Q: What does transition-state theory on optB88-vdW//r²SCAN+rVV10 (no better than guessing on published processes) give for the initial uptake of tricarbonyl(trimethylenemethane)ruthenium after the inhibitor N,N-dimethylaniline (100 Pa; a layer with a one-molecule gap in each cell wherever it stays) on bare TiN(100) versus amorphous SiO2 with 4.1 OH per nm² (precursor partial pressure 10 Pa) (remark: r2SCAN+rVV10 missed its lab check on sticking probabilities; first steps on ideal surfaces, not a film's selectivity; one patch of a glass that a learned potential made; the limits are for a further step that takes 1 s or no time; the reference surface relaxed to a lower form; the slab has a lower form; this approach missed its lab check on selectivity)?
A: The lower limit of lg(r_TiN(100)/r_SiO2) at 150 °C is 2.8, the lower limit of lg(r_TiN(100)/r_SiO2) at 250 °C is -0.2, the lower limit of lg(r_TiN(100)/r_SiO2) at 350 °C is -2.0, the upper limit of log10 of the uptake rate on TiN(100) over that on SiO2 at 150 °C is 4.6, the upper limit of log10 of the uptake rate on TiN(100) over that on SiO2 at 250 °C is 6.3 and the upper limit of log10 of the uptake rate on TiN(100) over that on SiO2 at 350 °C is 7.2.